Calculated properties

Formula & Space group & Case & Method & Remark & Result \\
\hline
Cr5 V4 & I4/mmm, no. 139 & (110) facet, 6.1 Å film & PBEsol+DMFT & - & largest persistent d-electron local moment in the paramagnet 0.495 Bohr magnetons; maximum instantaneous local moment of a d shell 2.137 Bohr magnetons; m*/m$_{band}$ 1.363 \\
In2 S1 Te2 & Fdd2, no. 43 & - & DSH & - & computed widest DOS gap near the Fermi level E$_F$ 2.428 eV; computed HOMO-LUMO energy gap ΔE$_{HL}$ 2.428 eV \\
γ-MoC & P-6m2, no. 187 & Co$_\text{Mo}$ center, 1 in 18 & r2SCAN+rVV10 & - & density of states within about 0.4 eV of the Fermi energy 0.266 states/eV per atom \\
Be1 Mg2 S2 Se1 & Cm, no. 8 & - & PET-OMAD-S (machine-learned potential) & - & formation energy from the elements -1.16 eV/atom \\
Ba1 Ga1 Ir1 Sr1 & Cm, no. 8 & - & HSE06 & - & density of states within about 0.4 eV of the Fermi energy 0.678 states/eV per atom \\
La2 O1 Se2 & Cmc2$_1$, no. 36 & - & vdW-DF3-opt2 & - & computed energy band gap 2.04 eV \\
As1 B2 Ge2 P1 Si2 & P-4, no. 81 & - & r2SCAN & - & conduction-band effective mass 0.35 mₑ \\
Ta2Si & I4/mcm & Au substituting for Si, 1 in 8 & LDA & - & density of states within about 0.4 eV of the Fermi energy 0.610 states/eV per atom \\
Ag8 In2 Sn1 & P-1, no. 2 & Sn$_\text{In}^{×}$ center, 33-atom cell, from the pure elements & r2SCAN+SOC & doubtful: it includes the strain energy of another functional's geometry & E$_f$ 0.39 eV \\
Au7 Cu1 Sn8 & P-3m1, no. 164 & Au$_\text{Sn}^{×}$ center (site 3 of 4), 48-atom cell, from the pure elements & r2SCAN & doubtful & E$_f$ 0.34 eV \\
Ag1 Au6 Zr1 & C2/m, no. 12 & V$_\text{Ag}^{×}$ center, 32-atom cell, from the pure elements & PBEsol & - & E$_f$ 0.92 eV \\
Hf1 Rh6 Si4 & P-6m2, no. 187 & Ir$_\text{Rh}$ center (5-fold site), 1 in 18 & PBEsol & - & substitution energy E$_{sub}$ 0.30 eV \\
Ca1 Ge4 In2 Ir4 & - & (001) slab, about 13 Å thick (on the ordered crystal's own axes), with Pb for the outermost Ge & LDA & - & density of states within about 0.2 eV of the Fermi energy 0.419 states/eV per atom \\
ordered Sn$_{0.5}$Ge$_{0.5}$Se$_2$ & C2/c, no. 15 & two-dimensional crystal, 2 layers & rVV10 & - & cleavage energy 0.43 J/m2 \\
KTaO3 & Pm-3m & Ag substituting for Ta, 12.5% Ag & r2SCAN & - & length of lattice vector a 3.996 Å; average nearest-neighbor distance at the 6-coordinate dopant site 2.057 Å; relative change in mean atomic volume 0.446 % \\
B2 Ga3 N1 P4 & R3m, no. 160 & (11-20) facet, 5.2 Å film & optPBE-vdW & doubtful: it includes the strain energy of another functional's geometry & surface energy per unit area 0.93 J/m2 \\